According to TASK, V_O with added N near the a-HfO$_2$/a-In$_3$GaZn$_2$O$_8$ interface (d$_{int}$ = 2.9 Å (in a-In$_3$GaZn$_2$O$_8$, from interface #1)) (remark: one site in one model; the glass itself may hold the carrier; the passivant doesn't stay bonded at the defect; includes a wider rearrangement of the stack; its depth differs with its charge; the same calculation in HSE06 missed its lab check) has a transition level above valence band of amorphous In3GaZn2O8 (+5/+4) of 0.20 eV. According to HSE06-D3(BJ)//r²SCAN+rVV10, the reaction SbH3(g) → SbH2* + H* (dissociative adsorption; SbH2 goes to the Ge atom and H to the Sn atom) at neighbouring atoms of two dimers in one row (bare Ge and bare Sn) on clean Ge(001)-(2×1) surface (2.56 nm² simulation cell) (remark: r2SCAN+rVV10 missed its lab check on barriers; a barrierless path may exist) has an activation barrier (from the adsorbed state) of 0.53 eV, a transition-state energy (relative to the separated reactants) of -0.48 eV and a reverse barrier of 0.97 eV. At the ωB97M-V/C-PCM//B3LYP-D4 level, aqueous-phase rupture of the Zr–O linkage in Zr(OH)$_3$-OZr(OH)$_3$, a cluster mimicking ZrO$_2$, by HF$_2$⁻ in the presence of NH$_4$⁺ (3 additional explicit water molecules, 1 M preassociated etchant, incoming ligand binds to the metal first) (remark: this method missed its lab check; includes the metal's uptake of water; the metal may hold too few waters; forms with a further bridge, which can be much lower, were left out) shows a Gibbs energy of the reactant complex relative to the separated reactants (25 °C) of -99.0 kJ/mol, a Gibbs energy of the first transition state relative to the separated reactants (Zr-F forms, 25 °C) of -92.7 kJ/mol, a Gibbs energy of the first intermediate relative to the separated reactants (with the bond whole and a new group other than water on the metal, 25 °C) of -171.2 kJ/mol, a Gibbs energy of the second transition state relative to the separated reactants (Zr-F forms and Zr-O breaks, 25 °C) of -137.5 kJ/mol, a Gibbs energy of the second intermediate relative to the separated reactants (with the bond whole and a new group other than water on the metal, 25 °C) of -212.9 kJ/mol and a Gibbs energy of the third transition state relative to the separated reactants (2 H transfers, 25 °C) of -170.5 kJ/mol. At the optB86b-vdW level, a bilayer of boron phosphide on WSSe (S-W-Se from the bottom) in AbA Bc stacking (sites lettered from the bottom, anions in capitals, strained to a common lattice) (remark: not checked against measurements) shows a valence band maximum relative to the vacuum above of -5.214 eV and a conduction band minimum relative to the vacuum above of -4.403 eV.